formula	symmetry	functional	remark	result
Ti4Co3Ni	R-3m	r2SCAN meta-GGA	-	log moment slope with log volume 1.82; hydrostatic bulk modulus 159 GPa
Ni3GeS	Pmc21	r2SCAN meta-GGA	-	reflectance (450 nm) 52 %; reflectance (550 nm) 54 %; reflectance (633 nm) 54 %; reflectance (650 nm) 54 %
Cs2RbTaPo4	I-42m	r2SCAN+rVV10	-	hole mass (in the ab plane) 0.88 m_e; hole mass (along c) 1.1 m_e
Yb7Ni4InGe12	P4/m	r2SCAN meta-GGA	-	magnetic moment 0.01 μB per atom
ScPt5Ga	P4/mmm	r2SCAN meta-GGA	-	plasma frequency 4.66 eV; rms Fermi velocity 4.75 ×10⁵ m/s; resistivity times mean free path 12.7 ×10⁻¹⁶ Ω m²; lowest plasma frequency 3.55 eV; highest plasma frequency 5.13 eV; resistivity times mean free path along best axis 11.2 ×10⁻¹⁶ Ω m²
La4OS4Cl2	Cmc21	r2SCAN+SOC	-	r2SCAN gap with the coupling 3.18 eV
Cs2AgP	Cmcm	r2SCAN+SOC	-	valence spin splitting 0.00 meV; valence spin splitting coefficient α 0.00 eV Å; conduction spin splitting 0.00 meV; conduction spin splitting coefficient α 0.00 eV Å
PmSmY2N4	P2/m	HSE06 hybrid DFT	4f levels left out	calculated band gap 0.81 eV